Simulation summary

Crystal	Symmetry	System	Theory	Remark	Result
decomposition of adsorbed SiBr2I2 to adsorbed SiBr2I and adsorbed I on silicon-terminated TiSi(210) (indexed with b < c < a)	-	-	RPBE//rev-vdW-DF2	it probably has a faster way to split; no saddle, as the path falls straight to the products; further bonds break past the saddle	maximum energy along the proposed reaction path, relative to the gas-phase reactant -0.53 eV
amorphous In-Ga-Zn oxide (In:Ga:Zn = 1:4:1)	-	Ga atom (bonded to 4 O; 3.35 Å from the defect) at an O vacancy (charge 0; the missing O was bonded to 1 In and 2 Ga; nearest metals Ga at 1.3 Å, In at 1.9 Å, Ga at 2.0 Å, Zn at 3.3 Å and Ga at 3.4 Å)	r2SCAN	such values missed their lab check; a learned potential made the glass	C_Q (e²qQ/h) of ⁷¹Ga 20.6 MHz; electric field gradient asymmetry parameter 0.24
HfN	Fm-3m	free-standing 0.23 nm thick (100) film, 1 atomic layer, 300 K, current along [001]	PBEsol + non-self-consistent spin-orbit coupling on rescaled r²SCAN geometries	not checked against measurements; functionals differ widely on its moments	conductance per unit width in the ballistic limit 4.10 G₀/nm; G_ballistic/A 1.42 ×10¹⁵ S/m²; area-normalized ballistic conductance relative to bulk 1.35; conductivity relative to bulk at the same constant relaxation time 0.668
pristine Mo(110)	-	band of the rock of CH3 bonded to C (the 2nd highest in wavenumber of 3 such; one mode per cell) at the reacting site after the step AlMe2(OiPr) → AlMe(OiPr)* + Me*, computational cell 1.1 nm² in area	PBEsol	not checked against measurements; the product may have lower forms	per-cell infrared absorption intensity for light polarized normal to the surface 1.3 km/mol
amorphous InGaO_x (In/Ga = 1/1)	-	O atom (bonded to 1 In and 2 Ga; 2.72 Å from the defect) at an O vacancy holding one H (charge -1; as H on metal; the missing O was bonded to 1 In and 2 Ga; nearest metals Ga at 1.6 Å, Ga at 1.6 Å, In at 2.3 Å, In at 3.4 Å and Ga at 3.6 Å)	r2SCAN	not checked against measurements; a learned potential made the glass; metals trap two of the electrons, and in HSE06 such forms are almost never as stable as charge +1; without the cell's charged background, about 0.2 eV higher per unit of positive charge; with the core hole its sign may differ	ΔE_B(O 1s, initial state) with respect to the pristine-film O average 0.33 eV; O 1s BE shift (initial state only, same atom, defective minus pristine) -0.13 eV
O interstitial at the SiO2/Si0.5Ge0.5(001) interface (Si0.5Ge0.5 strained to Si)	-	2.4 Å from interface 1 in a-SiO2, bonded to 2 Si for q = 0 and to 2 Si for q = -2	HSE06	one site in one model; its depth differs with its charge	net spin moment of the cell at charge -2 0.00 μB; distance from the O atom to its nearest bonded neighbor, Si, in the -2 charge state 1.595 Å; q_IAO(O), charge state -2 -0.97 e
the reaction Ti(CH3)2Cp2* → Ti(cyclo[CCHCHCHCH])(CH3)2(Cp)* + H* on Si/Ti-terminated Ti5Si3(0001)	-	-	RPBE//rev-vdW-DF2	the program warned about an electronic state; the barrier may be too low, as DFT didn't follow the whole path	activation energy from the adsorbed reactant 0.74 eV; transition-state level on the energy profile, with the gas-phase reactant as zero 0.59 eV
β-gallium(III) oxide	C2/m	hydrogen–lithium complex (H_i–Li_Ga), 4-fold O-coordinated Ga site, mean distance 1.84 Å, total magnetic moment 1 μB for q = +2 and 2 μB for q = +1	HSE06	the same atoms are lower as another defect; the carrier changes its orbital on the way; the host also self-traps holes; from an extrapolated curve; such barriers missed their lab check, and real ones can be far lower	classical barrier for hole capture at charge state +1 (configuration-coordinate diagram) 0.71 eV
wurtzite ZnO with Sc on 12.5% of the cation sites and compensating vacancies on 6.25% of the cation sites	-	stress-free, one quasi-random Zn39Sc6O48 cell, single domain	r2SCAN	the same calculation in r2SCAN+rVV10 missed its lab check	piezo coefficient d33 20.6 pm/V; piezo coefficient d31 -8.1 pm/V; piezo coefficient d15 -9.6 pm/V; d33,f (clamped film, along c) 10.64 pm/V
Zr on Ru's site in amorphous Ru70Ta30	-	mean over sites	RPBE on r²SCAN geometries	not checked against measurements; a learned potential made the glass; some hops differ from the host atom's; only 2 sites gave a value; sites were chosen for an easy hop of the host's atom	vacancy binding energy, E_b, with a neighbouring Ru vacancy (positive if attractive) 0.91 eV
an O vacancy with added H near the interface of amorphous La2O3 on amorphous SiO2	-	0.5 Å into the amorphous La2O3 from interface 1	HSE06	one site in one model; a metastable level; the glass itself may hold the carrier; includes a wider rearrangement of the stack; this method missed its lab check	defect level (+1/0) above E_V of a-La2O3 4.26 eV
zincblende SiGe	-	palladium replacing silicon, an ordered alloy, charge +1, spin 1/2, about C3v symmetry, nucleus: Ge with 4 Si at 2.40 to 2.41 Å, 7.96 Å from the atom with the most spin, mean of 3 alike	r²SCAN on HSE06 geometries	sensitive to the k-mesh	net spin within the atom's Voronoi cell 0.012 electrons
NbAl3 (niobium trialuminide)	I4/mmm	D0₂₂, relaxed at constant pressure 4 GPa	r2SCAN	-	lattice parameter a 3.798 Å; unit-cell parameter c 8.488 Å
rutile TiO2	P42/mnm	Cu on Ti's site, net spin 4 μB at charge +1 and 3 μB at charge 0	HSE06	the same atoms are lower as another defect; depends on the cell's size; the host also self-traps holes; such energies were too low in their lab check	vertical hole photoionization energy of the defect in charge state +1 1.58 eV
clean RuAl(110)	-	ordered monolayer of the carboxylic acid C13H10O2 (R-COOH → RCOO* + ½ H2, R = biphenyl-4-yl), 3.19 molecules per square nanometre, with 2 in the computational cell	optB88-vdW on rev-vdW-DF2 geometries	this kind of calculation missed its lab check; r2SCAN+rVV10's magnetism here may be an artefact; such changes were mostly too negative; noisy by about 0.05 eV	work function difference (coated minus uncoated) -0.95 eV
ZrSiO4 (zirconium silicate)	I4_1/amd	fluorine–aluminum complex (F_O–Al_Si), charge -1, spin 1/2, about Cs symmetry, nucleus: O with 1 Si at 1.61 Å and 2 Zr at 2.16 to 2.19 Å, 2.16 Å from the atom with the most spin	r²SCAN on HSE06 geometries	in a test radical the isotropic part was over 25% off the all-electron value	isotropic hyperfine parameter a for ¹⁷O 2.46 MHz; anisotropic part b of the ¹⁷O hyperfine interaction (A∥ = a_iso + 2b) -1.42 MHz
O vacancy in the vicinity of the a-In2O3/a-HfO2 interface	-	3.2 Å from interface 1 in a-HfO2, coordinated by 3 Hf, E_F at the a-In2O3 VBM, chemical potential referenced to O2 molecules	r2SCAN	one site in one model; the defect moves or rebonds away from this site; a nearby site is lower; a lower state of another sort isn't counted; a lower structure may be missing; not checked against measurements	E^f (q = +2) 0.51 eV
a single Fe adatom at an A step (with a square microfacet) of Ru(0001)	-	-	PBEsol	the same calculation in r2SCAN+rVV10 missed its lab check on barriers	hopping activation energy on the upper side of the step, on the terrace 0.298 eV; energy barrier for hops parallel to the step, at its lower edge 0.791 eV; descent saddle-point energy for the hop mechanism, relative to the upper-edge adsorption site 0.663 eV; Ehrlich–Schwoebel barrier for hopping (step-descent saddle energy minus terrace saddle energy) 0.586 eV; interlayer diffusion barrier by the exchange (push-out) mechanism, from the upper step edge 0.638 eV; Ehrlich-Schwoebel (ES) barrier, exchange mechanism, as descent saddle minus terrace saddle 0.561 eV
bare Pd(111)	-	C atom (in CH3; bonded to 3 H, and to Pd of the surface; one of 2 alike) of reacted InMe3 (split into CH3In (on Pd) and 2 × CH3 (on Pd)), coverage 0.95 per nm²	RPBE ΔSCF on r²SCAN+rVV10 geometries	not checked against measurements; other products may be lower	work-function-corrected C 1s BE shift (adsorbate-free surface Φ added) relative to C coordinated to 3 H and one In in trimethylindium (TMI) vapor -1.29 eV
gaseous CoCp(PH3)	-	name: (cyclopentadienyl)(phosphine)cobalt	G0W0@ωB97X-D3(BJ)//ωB97X-D3(BJ)	not checked against measurements	binding energy of occupied level 25 counted down from the HOMO, degenerate levels counted once 26.3 eV
GaP (gallium phosphide)	F-43m	Si_P substitutional defect in the P core of a 60° full dislocation, Burgers vector 1/2⟨110⟩, line along ⟨110⟩, glide plane (111), core structure: glide set, with a 5/7 ring and a single period, one defect per 15.4 Å of line	r2SCAN	this method missed its lab check in Si	E_b to the dislocation (q = 0, E_b > 0 attractive) 0.67 eV
the reaction CH3OH* → CH2OH* + H* on Rh(111) precovered with 11.9 O per nm²	-	1.01 nm² cell	harmonic transition-state theory on optB88-vdW//rev-vdW-DF2	the same calculation in rev-vdW-DF2 missed its lab check on clean surfaces' barriers; the barrier may be too high, as the path starts above the reactants' lowest state	log10 of the forward rate constant in s⁻¹ at 200 °C 1.8; log10 of the forward rate constant in s⁻¹ at 300 °C 3.8; log10 of the forward rate constant in s⁻¹ at 400 °C 5.2
elementary step SiH3CH3(ads) → SiH2CH3(ads) + H(ads) on CsCl-structured RuSi(110) terminated by both Ru and Si, at PF3 precoverage of 3.1 nm⁻²	-	slab area 0.97 × 10⁻¹⁴ cm² per cell	harmonic transition-state theory on r²SCAN+rVV10//rev-vdW-DF2	the same calculation in rev-vdW-DF2 missed its lab check on clean surfaces' barriers	lg(k_rev/s⁻¹) at 300 °C, site-normalised, unit coverages 9.1; log10(reaction probability per collision from the gas) at 300 °C, site blocking by the layer ignored 0.0
amorphous In-Ga oxide (In:Ga = 1:2)	-	O atom (bonded to 1 In and 2 Ga; 3.77 Å from the defect) at interstitial H (charge -1; as H on metal; nearest metals In at 1.8 Å, In at 2.0 Å, Ga at 2.7 Å, Ga at 2.9 Å and Ga at 3.0 Å)	LAK on r²SCAN geometries	such values missed their lab check; a learned potential made the glass; usually not the lowest form at this charge	oxygen-17 quadrupolar coupling C_Q 4.98 MHz